Simulation summary

Crystal, Space group, Functional, Result
CaZnO2, Pna21, r2SCAN, nearest neighbours (Zn–O) 1.94 Å; nearest neighbours (Ca–O) 2.20 Å
La4SnSiTe2, P2/m, r2SCAN+rVV10, nearest neighbours (La–Si) 3.11 Å; nearest neighbours (La–Sn) 3.19 Å; nearest neighbours (La–Te) 3.27 Å
Li8Sb2Po, Immm, r2SCAN, nearest neighbours (Li–Li) 2.72 Å; nearest neighbours (Li–Sb) 2.80 Å; nearest neighbours (Li–Po) 2.88 Å
Ca2Au2In3, C2/m, r2SCAN, nearest neighbours (Au–In) 2.79 Å; nearest neighbours (Ca–Au) 3.16 Å
HfZrTiPd4As4, Pm, r2SCAN, nearest neighbours (Pd–As) 2.45 Å; nearest neighbours (Zr–As) 2.65 Å; nearest neighbours (Ti–As) 2.69 Å; nearest neighbours (Hf–As) 2.71 Å
Ca2Pd4AlGe3, P-4m2, r2SCAN, nearest neighbours (Pd–Ge) 2.47 Å; nearest neighbours (Pd–Al) 2.54 Å; nearest neighbours (Ca–Pd) 3.22 Å
Ti3Ru4Si, R-3m, r2SCAN, nearest neighbours (Ti–Ru) 2.57 Å; nearest neighbours (Ru–Si) 2.62 Å
MgNiMnF6, P-31c, r2SCAN+U, nearest neighbours (Mg–F) 1.98 Å; nearest neighbours (Ni–F) 2.01 Å; nearest neighbours (Mn–F) 2.15 Å